Calculated properties

- NbCo3 (No. 186): DFT (LDA) spin magnetic moment of Nb 0.10 μB, spin magnetic moment of Co 1.10 μB
- C14 Laves phase NbFe2 (P63/mmc): DFT (LDA) spin magnetic moment of Nb 0.06 μB, spin magnetic moment of Fe 0.34 μB